First-principles data

Crystal & System & Functional & Remark & Effective coordination of V atoms & Mean interatomic distance from V to its bonded neighbors [Å] & Effective coordination of O atoms & Mean interatomic distance from O to its bonded neighbors [Å] \\
\hline
polar orthorhombic (Pca21) Hf0.5Zr0.5O2 with La on 9.38% of the cation sites and V on 9.38% of the cation sites & stress-free, one quasi-random Hf13Zr13La3V3O64 cell & r²SCAN+rVV10 & the polar phase is strongly distorted & 4.4 & 1.804 & 2.9 & 2.078 \\